Calculated properties

With DFT (r2SCAN), we obtain for YMg14Cu [Amm2] a nearest neighbours (Mg–Cu) of 2.79 Å, a nearest neighbours (Mg–Mg) of 2.95 Å and a nearest neighbours (Y–Cu) of 3.13 Å.
With DFT (r2SCAN), we obtain for L12 ZrAl3 [Pm-3m] a nearest neighbours (Zr–Al) of 2.89 Å.
Calculations on Cs2RbAlH6 [Fm-3m] with DFT (r2SCAN) yield a nearest neighbours (Al–H) of 1.77 Å, a nearest neighbours (Rb–H) of 2.72 Å and a nearest neighbours (Cs–H) of 3.21 Å.
With DFT (r2SCAN), we obtain for ErRhGe [Pnma] a nearest neighbours (Rh–Ge) of 2.52 Å and a nearest neighbours (Er–Rh) of 2.96 Å.
With DFT (r2SCAN), we obtain for Fr3EuF6 [R-3m] a nearest neighbours (Eu–F) of 2.23 Å and a nearest neighbours (Fr–F) of 2.99 Å.
Calculations on RhAgSn4 [I4/mcm] with DFT (r2SCAN) yield a nearest neighbours (Rh–Sn) of 2.84 Å and a nearest neighbours (Rh–Ag) of 2.89 Å.
Calculations on (HCl)2(SeCl4) [C2/c] with r2SCAN+rVV10 yield a nearest neighbours (H–Cl) of 1.30 Å and a nearest neighbours (Se–Cl) of 2.19 Å.
Calculations on W3Mo [P4/mmm] with DFT (r2SCAN) yield a nearest neighbours (W–Mo) of 2.74 Å and a nearest neighbours (W–W) of 2.74 Å.
Calculations on CaPu4O12 [C2/m] with DFT (r2SCAN) yield a nearest neighbours (Pu–O) of 1.83 Å and a nearest neighbours (Ca–O) of 2.43 Å.
With DFT (r2SCAN), we obtain for ScCu2Au [Pmmn] a nearest neighbours (Cu–Au) of 2.64 Å and a nearest neighbours (Sc–Cu) of 2.76 Å.
With r2SCAN+rVV10, we obtain for NiCoSe4 [C2/m] a nearest neighbours (Co–Se) of 2.35 Å and a nearest neighbours (Ni–Se) of 2.37 Å.
Calculations on CrU2N3 [Immm] with DFT (r2SCAN) yield a nearest neighbours (Cr–N) of 1.90 Å and a nearest neighbours (U–N) of 2.29 Å.
Calculations on Sc4IrZn2Ga [R-3m] with DFT (r2SCAN) yield a nearest neighbours (Sc–Ir) of 2.77 Å, a nearest neighbours (Sc–Zn) of 2.80 Å and a nearest neighbours (Sc–Ga) of 2.88 Å.
Calculations on La6CoRh2 [P2_1/c] with DFT (r2SCAN) yield a nearest neighbours (La–Co) of 2.62 Å and a nearest neighbours (La–Rh) of 2.83 Å.
Calculations on Ce2AsTe3 [P-4m2] with r2SCAN+rVV10 yield a nearest neighbours (As–Te) of 3.07 Å and a nearest neighbours (Ce–Te) of 3.21 Å.
With r2SCAN+rVV10, we obtain for K2SrCd2S4 [C2/m] a nearest neighbours (Cd–S) of 2.46 Å, a nearest neighbours (Sr–S) of 2.94 Å and a nearest neighbours (K–S) of 3.32 Å.
Calculations on La6Zn5 [Immm] with DFT (r2SCAN) yield a nearest neighbours (La–Zn) of 3.18 Å.
With DFT (r2SCAN), we obtain for Y2Pt3Cu [P6_3/mmc] a nearest neighbours (Pt–Cu) of 2.61 Å and a nearest neighbours (Y–Pt) of 3.01 Å.
With r2SCAN+rVV10, we obtain for RbHgTlTe [F-43m] a nearest neighbours (Hg–Tl) of 3.55 Å, a nearest neighbours (Rb–Hg) of 3.55 Å and a nearest neighbours (Rb–Te) of 3.55 Å.
With DFT (r2SCAN), we obtain for Zn3In2O6 [P1] a nearest neighbours (Zn–O) of 1.89 Å and a nearest neighbours (In–O) of 2.01 Å.
With DFT (r2SCAN), we obtain for Sc2Pt4GaSi [Amm2] a nearest neighbours (Pt–Si) of 2.47 Å, a nearest neighbours (Pt–Ga) of 2.53 Å, a nearest neighbours (Sc–Ga) of 2.85 Å and a nearest neighbours (Sc–Si) of 2.85 Å.
With r2SCAN+rVV10, we obtain for RbNa2Te4 [C2/c] a nearest neighbours (Te–Te) of 3.00 Å, a nearest neighbours (Na–Te) of 3.19 Å and a nearest neighbours (Rb–Te) of 3.69 Å.
Calculations on La3GaO [C2/m] with r2SCAN+rVV10 yield a nearest neighbours (La–O) of 2.37 Å, a nearest neighbours (Ga–Ga) of 2.71 Å and a nearest neighbours (La–Ga) of 3.08 Å.
With r2SCAN+rVV10, we obtain for Ba2TiSeS3 [Immm] a nearest neighbours (Ti–S) of 2.37 Å, a nearest neighbours (Ti–Se) of 2.47 Å and a nearest neighbours (Ba–S) of 3.09 Å.